La3Sb2Se (Immm); r2SCAN+rVV10; Sb-site Vzz -0.62 ×10²¹ V/m²; EFG asymmetry parameter η at the Sb site 0.31; modulus of the antimony nuclear quadrupole coupling e²Qq/h 8.14 MHz; maximum antimony nuclear quadrupole resonance (NQR) frequency 2.40 MHz; Se-site Vzz -1.49 ×10²¹ V/m²; EFG asymmetry parameter η at the Se site 0.17